## BaMgZn2Al2 (space group P-3m1)
r2SCAN results
partial DOS of Ba 5d states at EF per eV and Ba atom: 0.95
partial DOS of Zn 3d states at EF per eV and Zn atom: 0.012
partial DOS of Al 3p states at EF per eV and Al atom: 0.54